According to PET-OMat-S (machine-learned potential), TaW (Pm-3m) has a mixing enthalpy (reference states: W and Ta, both in space group Im3̄m) of -90.03 meV atom⁻¹.